Simulation summary

formula; space group; functional; G [GPa]; E [GPa]; Poisson coefficient; density [g/cm3]; bulk modulus B [GPa]; universal anisotropy index A^U
Sr2InGe2; P4/mbm; r2SCAN; 31.7; 76.3; 0.20; 5.29; 42.2; 0.77
tetragonal Y4AgAl3; P4/mmm; r2SCAN; 31.8; 82.3; 0.30; 4.79; 67.0; 4.0